{"formula": "SnMo3Te8", "sg": "Pmm2", "xc": "rVV10", "volume [Å^3/atom]": 28.3}